Formula & Space group & Theory & Width of hyperbolic range [eV] & Mean interband ε2 from 800 to 2500 nm \\
\hline
CaCu$_{4}$Si$_{2}$ & Cmmm & DFT-r2SCAN & 0.00 & 18 \\
ordered SrIn$_{0.5}$Al$_{0.5}$ & Amm2 & DFT-r2SCAN & 0.70 & 19 \\
Mg5Zr & P4/mmm & DFT-r2SCAN & 0.00 & 55 \\
CaMgIn6 & P-6m2 & DFT-r2SCAN & 0.00 & 77 \\
CaAuInAl & Amm2 & DFT-r2SCAN & 0.00 & 25 \\
YPdCuSi$_{2}$ & I$\bar{4}$m2 & DFT-r2SCAN & 0.00 & 21 \\
SrMg$_{5}$Ni$_{2}$ & Immm & DFT-r2SCAN & 0.00 & 35 \\
CaZrPt & P4/nmm & DFT-r2SCAN & 0.00 & 14 \\
Mg$_{2}$Zn$_{3}$Sn & P6$_{3}$/mmc & DFT-r2SCAN & 0.00 & 39 \\
Y$_{6}$Ge$_{2}$AsSe$_{3}$ & C2/m & r²SCAN+rVV10 & 0.00 & 4.2 \\
PdCuAl3 & Cmc21 & DFT-r2SCAN & 0.00 & 53 \\
YMgZn10 & Pmmm & DFT-r2SCAN & 0.00 & 44 \\